Task: estimate the optB88-vdW result for Cs2Tl3IBr4 (space group No. 8) (remark: doubtful: it includes the strain energy of another functional's geometry).
Answer: Cs2Tl3I5–Cs2Tl3Br5 mixing energy (C2/m endmembers as reference) 4.957 meV/atom